Calculated properties

Mg2Sc2Pt3 in R-3m; HSE (remark: doubtful: it includes the strain energy of another functional's geometry); enthalpy of formation: -1.13 eV atom⁻¹